DFT results

Ag5Cu4 [P31m]
functional: DFT-HSE06
E_form: 0.08 eV/atom

Ti6CoRu7Al2 [C2]
functional: r2SCAN+rVV10
remark: doubtful: it includes the strain energy of another functional's geometry
E_form: -0.82 eV/atom

orthorhombic GaAl5P3Sb3 [Pmm2]
functional: LAK
remark: doubtful: it includes the strain energy of another functional's geometry
E_form: -0.42 eV/atom

monoclinic Cd2Hg3Se2TeS2 [Pm]
functional: PET-OMat-S (machine-learned potential)
E_form: -0.31 eV/atom

trigonal GaAl2N3 [P31m]
functional: SCAN
remark: doubtful: it includes the strain energy of another functional's geometry
E_form: -1.35 eV/atom

rhombohedral Sc2In3N5 [R3m]
functional: PET-OMAD-S (machine-learned potential)
E_form: -0.69 eV/atom

orthorhombic Rb2Mg2BiAs [Imma]
functional: r2SCAN+D4
remark: doubtful: it includes the strain energy of another functional's geometry
E_form: -0.69 eV/atom

monoclinic La4CSe3 [P2/c]
functional: MS-PBEl
remark: doubtful: it includes the strain energy of another functional's geometry
E_form: -1.58 eV/atom

orthorhombic LaLuS3 [Pnma]
functional: DFT-PBEsol
E_form: -2.17 eV/atom

orthorhombic SrAgAl2Si [Imm2]
functional: DFT-PBEsol
E_form: -0.34 eV/atom

monoclinic AgMnBr3 [C2/m]
functional: DFT-HSE06
E_form: -1.03 eV/atom

orthorhombic Mn2Fe4CoNi4Pd [Pmm2]
functional: DFT-HSE06
remark: doubtful: it includes the strain energy of another functional's geometry
E_form: -0.06 eV/atom

hexagonal MgCu6Zn6 [P6/mmm]
functional: BEEF-vdW
remark: doubtful: it includes the strain energy of another functional's geometry
E_form: -0.05 eV/atom

tetragonal TiCrN [P4/nmm]
functional: DFT-HSE06
remark: doubtful: it includes the strain energy of another functional's geometry
E_form: -0.86 eV/atom

Y3Rh2AgIn3 [P-62m]
functional: DFT-r2SCAN
E_form: -0.73 eV/atom

monoclinic HfZrNiGeSi [Cm]
functional: SevenNet-l3i5 (machine-learned potential)
E_form: -0.87 eV/atom

Ca2Sn2AsP [P4mm]
functional: DFT-PBEsol
E_form: -0.76 eV/atom

orthorhombic ScGa2AlN4 [Ama2]
functional: WC
remark: doubtful: it includes the strain energy of another functional's geometry
E_form: -0.98 eV/atom

tetragonal MgYPt2 [P4/mmm]
functional: BLYP
remark: doubtful: it includes the strain energy of another functional's geometry
E_form: -1.13 eV/atom

CaRhN [P4/mmm]
functional: PET-MAD-S 1.6 (machine-learned potential)
E_form: -0.76 eV/atom

orthorhombic Ti3W [Cmcm]
functional: DFT-HSE06
remark: doubtful: it includes the strain energy of another functional's geometry
E_form: 0.11 eV/atom

tetragonal Pt5Pd [P4/mmm]
functional: DFT-PBEsol
E_form: -0.01 eV/atom

tetragonal TiTa4Nb5 [P4/mmm]
functional: DFT-HSE06
remark: doubtful: it includes the strain energy of another functional's geometry
E_form: 0.04 eV/atom

TiMo2S6 [Cm]
functional: MS-PBEl
remark: doubtful: it includes the strain energy of another functional's geometry
E_form: -0.84 eV/atom

cubic La2NiGa6 [Fm-3m]
functional: DFT (LDA)
remark: doubtful: it includes the strain energy of another functional's geometry
E_form: -0.59 eV/atom

triclinic ZnHg2Se3 [P1]
functional: DFT (LDA)
remark: doubtful: it includes the strain energy of another functional's geometry
E_form: -0.29 eV/atom

monoclinic ZrSnSSe3 [Pm], two-dimensional crystal, 1 layer
functional: r2SCAN+D3(BJ)
E_form: -0.95 eV/atom

monoclinic Sb3Te2Se2 [C2/m]
functional: revTPSS
remark: doubtful: it includes the strain energy of another functional's geometry
E_form: -0.13 eV/atom

tetragonal LaPt2Zn4 [P4_2/mnm]
functional: DFT-PBEsol
E_form: -0.65 eV/atom

rhombohedral ScHfP2 [R-3m]
functional: DFT-PBEsol
E_form: -1.48 eV/atom

CaPdGa2Ge [I4mm]
functional: r2SCAN+SOC
remark: doubtful: it includes the strain energy of another functional's geometry
E_form: -0.64 eV/atom

orthorhombic PtAu4Ag [Cmc2_1]
functional: optPBE-vdW
remark: doubtful: it includes the strain energy of another functional's geometry
E_form: 0.00 eV/atom